| crystal | space group | case | functional | remark | largest shift of a host atom [Å] |
|---|---|---|---|---|---|
| S4SeTeZn6 | Cm | neutral native selenium interstitial, periodic cell with 36 atoms | DFT (r2SCAN) | - | 1.167 |
| Br6CsIn2La | R3 | neutral bromine vacancy defect (2-fold site), periodic cell with 30 atoms | DFT-PBEsol | - | 1.526 |
| AuRh2Sc5 | Fmmm | neutral native gold interstitial, periodic cell with 32 atoms | DFT (r2SCAN) | - | 1.344 |
| CrRh6Sn | P4/mmm | neutral carbon in an interstitial position, periodic cell with 32 atoms | DFT (r2SCAN) | - | 0.080 |
| Ca3NTe | Pm-3m | neutral native nitrogen interstitial, periodic cell with 40 atoms | DFT (r2SCAN) | - | 0.311 |
| BaCs2Sn2Te4 | C2/m | neutral native barium interstitial, periodic cell with 27 atoms | hybrid DFT (HSE06) | - | 1.548 |
| PbS2Sn | P-1 | neutral lead vacancy defect, periodic cell with 32 atoms | DFT (r2SCAN) | doubtful: the cells may differ in a second way, such as a distortion that only some of them made, so their differences needn't come from the stated change | 0.445 |
| Hf4NbC2N3 | I4mm | neutral H interstitial, 50-atom cell | DFT (r2SCAN) | - | 0.154 |